First-principles data

We ran DFT-r2SCAN on Hf2V3Co (space group R-3m) (+2% uniaxial strain along [11-20]) and found that its lowest optical phonon frequency at Γ (imaginary shown as negative) is 97.00 cm-1.
When IrSb (space group P63/mmc) (+3.6% uniaxial strain along [1-100]) is calculated with DFT (LDA), the DOS near E_F (about ±0.2 eV) is 0.504 states/eV per atom, the ⟨v_F⟩ is 7.123 10⁵ m/s, the E_strain is 6.619 meV atom⁻¹ and the stress along the uniaxial loading direction (positive for tension) is 3.474 GPa.
We ran AM05 on Fe2CoSn (space group F-43m) and found that its cell volume per atom is 13 Å³ per atom.
We ran r2SCAN+D4 on In3Al4P4As3 (space group R3m) (at 4 GPa) and found that its theoretical minimum direct band gap is 1.716 eV.
When Li2AcBSe4 (space group I-42m) is calculated with DFT-PBEsol, the formation enthalpy is -1.2 eV/atom.
When GeSiO4 (space group I4_1md) (+2% uniaxial strain along [110]) is calculated with DFT-PBEsol (remark: without LO-TO splitting), the maximum zone-center phonon frequency (no LO-TO splitting) is 866 cm-1.
We ran DFT-r2SCAN on B1 TaC (-0.8% biaxial strain in the (110) plane) and found that its calculated density is 14.57 g/cm³, its average nearest-neighbor distance is 2.213 angstrom, its shortest C–neighbor distance in the first coordination shell is 2.213 angstrom, its distance from C to its farthest first-shell neighbor is 2.229 angstrom and its (110) out-of-plane strain is 0.569 %. In experiments on unstrained TaC (NaCl type, Fm-3m), the density is 14.49 g/cm³.
We ran DFT-HSE06 on InAlN2 (space group P3m1) (+1% biaxial strain in the (11-20) plane, other dimensions held) and found that its theoretical E_g is 2.0 eV. Measurements on Al0.5In0.5N (alloy, wurtzite, P63mc) find an optical gap of 2.56 eV (film, sputtered on sapphire, degenerate n-type 10^20-10^21 cm-3, Burstein-Moss shifted).
We ran r2SCAN+SOC on Hg3Ga3SbAs2Te3 (space group Cm) (remark: doubtful: it includes the strain energy of another functional's geometry) and found that its formation enthalpy is -0.2 eV/atom.
We ran rMS-RPBEl on CuSiO3 (space group Pmma) (-1.5% uniaxial strain along [010]) (remark: not the ground state) and found that its largest on-site spin moment is 0.693 Bohr magnetons.
When Ga6Se5S (space group P3m1) (+2.4% uniaxial strain along [1-100]) is calculated with DFT-r2SCAN, the theoretical E_g is 1.2 eV.
When La2Ni2GeP (space group P-6m2) is calculated with MACE-MPA-0 (machine-learned potential), the cell volume per atom is 20 Å³ per atom.
When La2C2N4ClF (space group Pm) is calculated with revM06, the theoretical E_g is 6.2 eV.
We ran DFT-PBEsol on K2CdSiS3Te (space group Cm) (on the lattice of Ag2CdSiS3Te) (remark: without LO-TO splitting) and found that its maximum zone-center phonon frequency (no LO-TO splitting) is 585 cm-1.
We ran DFT-r2SCAN on Ta2Mn3Si (space group R-3m) and found that its cell volume per atom is 13 Å³ per atom.
When 2H-WTe2 (space group P6_3/mmc) (+1.6% uniaxial strain along [0001]) is calculated with vdW-DF-cx, the lowest optical phonon frequency at Γ (imaginary shown as negative) is 26.09 cm-1.
When AlAgZn (space group P-6m2) is calculated with LDA (VWN), the DOS near E_F (about ±0.2 eV) is 0.407 states/eV per atom.
We ran rSCAN on TaAgCu2 (space group P4/mmm) and found that its cell volume per atom is 15 Å³ per atom.
We ran evGW0@r2SCAN on Cu2ZnSnS4 (space group I-4) (+2% uniaxial strain along [001]) and found that its theoretical E_g is 1.0 eV.
We ran SevenNet-0+D3(BJ) (machine-learned potential) on K2CdGeS4 (space group I-4) (remark: without LO-TO splitting) and found that its maximum zone-center phonon frequency (no LO-TO splitting) is 365 cm-1.
We ran DFT-r2SCAN on SnSi7 (space group P-4m2) (-1% biaxial strain in the (001) plane) and found that its theoretical E_g is 0.4 eV.
We ran DFT-r2SCAN on WAl (space group Fd-3m) and found that its DOS near E_F (about ±0.2 eV) is 0.191 states/eV per atom, its ⟨v_F⟩ is 4.499 10⁵ m/s, its orientationally averaged unscreened plasma frequency is 2.921 eV and its mean ρ_0 × λ over crystal directions is 33.93 10⁻¹⁶ Ω m².
We ran DFT-HSE06 on Rb4SnPbAs4 (space group I222) and found that its formation enthalpy is -0.4 eV/atom.
We ran SOGGA11 on RuPt5 (space group Cmmm) and found that its DOS near E_F (about ±0.2 eV) is 1.538 states/eV per atom.